Simulation summary

crystal; symmetry; system; method; remark; d_min(Ar–Pb), q = +2 [Å]
lead zirconate titanate 50/50; R3m, rhombohedral; argon in an interstitial position; DFT-HSE06; "the guest may have taken a host atom's site; this charge state isn't settled"; 2.72